amorphous gallium-zinc oxide (1:1 Ga:Zn), Ga atom (bonded to 4 O; 3.84 Å from the defect) at interstitial H (charge +1; as a hydroxyl; nearest metals Ga at 2.4 Å, Zn at 2.6 Å, Ga at 3.2 Å, Zn at 3.4 Å and Zn at 3.6 Å)
functional: LAK on r²SCAN geometries
remark: such values missed their lab check; a learned potential made the glass; includes a lasting rearrangement of the glass; the sign means little, as η is near 1
⁷¹Ga QCC (C_Q): 5.6 MHz

amorphous indium-gallium oxide (1:5 In:Ga), Ga atom (bonded to 5 O at 1.86 to 2.02 Å) (the 3rd highest in coupling of 3 such), quenched, defect-free, sample ID 7
functional: r²SCAN
remark: such values missed their lab check; a learned potential made the glass
⁷¹Ga QCC (C_Q): -15.6 MHz
quadrupolar asymmetry parameter η_Q: 0.54

amorphous gallium-zinc oxide (2:1 Ga:Zn), Ga atom (bonded to 5 O; 3.85 Å from the defect) at an O vacancy (charge 0; the missing O was bonded to 3 Ga; nearest metals Ga at 1.3 Å, Ga at 1.8 Å, Ga at 2.9 Å, Zn at 3.4 Å and Ga at 3.5 Å)
functional: r²SCAN
remark: such values missed their lab check; a learned potential made the glass; includes a lasting rearrangement of the glass
⁷¹Ga QCC (C_Q): -10.9 MHz
quadrupolar asymmetry parameter η_Q: 0.14

amorphous indium-gallium oxide (1:2 In:Ga), Ga atom (bonded to 4 O; 3.52 Å from the defect) at an O vacancy holding two H (charge 0; as two H on metals; the missing O was bonded to 2 In and 1 Ga; nearest metals Ga at 1.9 Å, Ga at 2.7 Å, In at 2.9 Å, Ga at 3.2 Å and In at 3.3 Å)
functional: r²SCAN
remark: such values missed their lab check; a learned potential made the glass
⁷¹Ga QCC (C_Q): 15.4 MHz
quadrupolar asymmetry parameter η_Q: 0.38

amorphous 3:2:1 indium-gallium-zinc oxide, Ga atom (bonded to 4 O; to 5 O without the defect; 3.60 Å from the defect) at an O vacancy (charge +2; the missing O was bonded to 1 In and 2 Ga; nearest metals In at 1.9 Å, Ga at 2.2 Å, Ga at 2.7 Å, Ga at 3.4 Å and Ga at 3.5 Å)
functional: HSE06 on r²SCAN geometries
remark: such values missed their lab check; a learned potential made the glass; includes a lasting rearrangement of the glass
⁷¹Ga QCC (C_Q): -25.2 MHz

amorphous In-Ga-Zn oxide (In:Ga:Zn = 1:4:1), Ga atom (bonded to 4 O; 2.97 Å from the defect) at interstitial H (charge -1; as H on metal; nearest metals Ga at 1.6 Å, Zn at 2.4 Å, Ga at 2.8 Å, Zn at 2.9 Å and Ga at 3.0 Å)
functional: r²SCAN
remark: such values missed their lab check; a learned potential made the glass; usually not the lowest form at this charge; the sign means little, as η is near 1
⁷¹Ga QCC (C_Q): 12.9 MHz
quadrupolar asymmetry parameter η_Q: 0.93

Ga2O3 in the amorphous state, Ga atom (bonded to 5 O; to 4 O without the defect; 3.73 Å from the defect) at an O vacancy holding one H (charge -1; as H on metal; the missing O was bonded to 3 Ga; nearest metals Ga at 1.6 Å, Ga at 1.9 Å, Ga at 2.1 Å, Ga at 3.2 Å and Ga at 3.4 Å)
functional: r²SCAN
remark: such values missed their lab check; a learned potential made the glass; metals trap two of the electrons
⁷¹Ga QCC (C_Q): -32.6 MHz
quadrupolar asymmetry parameter η_Q: 0.37

amorphous In-Ga-Zn oxide (In:Ga:Zn = 2:1:1), Ga atom (bonded to 5 O; 3.84 Å from the defect) at an O vacancy with one H 2.6 Å away (charge -1; as H on metal; the missing O was bonded to 1 In, 1 Ga and 2 Zn; the metals nearest to the vacant site are Ga at 1.6 Å, In at 1.7 Å, Zn at 2.2 Å, Zn at 2.3 Å and Zn at 3.6 Å)
functional: r²SCAN
remark: such values missed their lab check; a learned potential made the glass; metals trap two of the electrons, and in HSE06 such forms are almost never as stable as charge +1; the sign means little, as η is near 1
⁷¹Ga QCC (C_Q): 12.2 MHz
quadrupolar asymmetry parameter η_Q: 0.95

amorphous In-Ga-Zn oxide (In:Ga:Zn = 1:3:6), Ga atom (bonded to 4 O; 3.67 Å from the defect) at an O vacancy with one H 2.9 Å away (charge -1; as H on metal; the missing O was bonded to 1 Ga and 3 Zn; the metals nearest to the vacant site are Zn at 1.7 Å, Ga at 1.7 Å, Zn at 1.7 Å, Zn at 2.6 Å and Zn at 2.9 Å)
functional: HSE06 on r²SCAN geometries
remark: such values missed their lab check; a learned potential made the glass; metals trap two of the electrons, and in HSE06 such forms are almost never as stable as charge +1
⁷¹Ga QCC (C_Q): 24.3 MHz

amorphous gallium-zinc oxide (5:1 Ga:Zn), Ga atom (bonded to 4 O at 1.83 to 1.86 Å), quenched, defect-free, sample ID 4
functional: r²SCAN
remark: such values missed their lab check; a learned potential made the glass
⁷¹Ga QCC (C_Q): 9.1 MHz
quadrupolar asymmetry parameter η_Q: 0.31

amorphous gallium-zinc oxide (1:2 Ga:Zn), Ga atom (bonded to 4 O; 3.40 Å from the defect) at interstitial H (charge -1; as a hydroxyl; nearest metals Zn at 2.4 Å, Zn at 2.4 Å, Zn at 2.7 Å, Zn at 2.9 Å and Ga at 3.3 Å)
functional: HSE06 on r²SCAN geometries
remark: such values missed their lab check; a learned potential made the glass; metals trap two of the electrons, and in HSE06 such forms are almost never as stable as charge +1; includes a lasting rearrangement of the glass
⁷¹Ga QCC (C_Q): -9.2 MHz

amorphous 3:1:2 indium-gallium-zinc oxide, Ga atom (bonded to 4 O; 3.07 Å from the defect) at an O vacancy with one H 2.0 Å away (charge -1; as H on metal; the missing O was bonded to 3 In; the metals nearest to the vacant site are In at 1.7 Å, In at 1.7 Å, In at 2.2 Å, Ga at 3.6 Å and Ga at 3.6 Å)
functional: HSE06 on r²SCAN geometries
remark: such values missed their lab check; a learned potential made the glass; metals trap two of the electrons, and in HSE06 such forms are almost never as stable as charge +1
⁷¹Ga QCC (C_Q): -12.7 MHz